Sb4 Te3 [R-3m], selenium at the tellurium position (3-fold site), 1-in-12 replacement / BEEF-vdW / energy of substitution: -0.2 eV